Computed values

Crystal, Case, Theory, Remark, Result
protolysis reaction Ti(CH3)Cl3(g) + HN(CH3)2(g) → Ti(N(CH3)2)Cl3(g) + CH4(g), -, r2SCAN-D4//ωB97X-D3(BJ), the same calculation in ωB97M-V missed its lab check on transition metals' reaction enthalpies, ΔH_rxn at 298 K -136.7 kJ/mol
vapor-phase conversion of Hf(CH3)F3 and Al(CH3)3 into Hf(CH3)2F2 and Al(CH3)2F by exchange of ligands, -, CCSD(T)//ωB97X-D3(BJ), not checked against measurements, ΔH_rxn at 298 K 21.9 kJ/mol
gas-phase reaction IrHBr2 → IrBr + HBr, -, CCSD(T)//PBE0-D3(BJ), not checked against measurements; spin-orbit coupling is treated only roughly; the program warned about an electronic state, enthalpy of reaction at 298 K 252.7 kJ/mol
the gas-phase abstraction Ti(N(CH3)2)2Cl2 + H → Ti(N(CH3)2)2Cl + HCl, -, ωB97M-V//ωB97X-D3(BJ), this method missed its lab check on transition metals' reaction enthalpies, ΔH_rxn at 298 K -10.2 kJ/mol; Gibbs free energy of reaction at 100 °C and 1 bar -27.9 kJ/mol; Gibbs free energy of reaction at 200 °C and 1 bar -32.2 kJ/mol; Gibbs free energy of reaction at 300 °C and 1 bar -36.1 kJ/mol; Gibbs free energy of reaction at 400 °C and 1 bar -39.8 kJ/mol
Ir(cod)Cp(g) + N2H4(g) → Ir(NH2NH)(cod)(g) + CpH(g), "cod: 1,5-cyclooctadiene", PW6B95-D3(BJ)//ωB97X-D3(BJ), the same calculation in ωB97M-V missed its lab check on transition metals' reaction enthalpies, ΔH_rxn at 298 K 144.8 kJ/mol
reaction of BBr(OCH3)2 with CH3OH to form B(OCH3)3 and HBr in the gas phase, -, r2SCAN-D4//ωB97X-D3(BJ), -, ΔH_rxn at 298 K -53.5 kJ/mol
vapor-phase conversion of TaHI4 and BH3 into TaH2I3 and BH2I by exchange of ligands, -, PBE0-D3(BJ)//ωB97X-D3(BJ), not checked against measurements, ΔH_rxn at 298 K 59.4 kJ/mol
vapor-phase conversion of MoHCl4 and BH3 into MoH2Cl3 and BH2Cl by exchange of ligands, -, r2SCAN-D4//ωB97X-D3(BJ), not checked against measurements, ΔH_rxn at 298 K -36.9 kJ/mol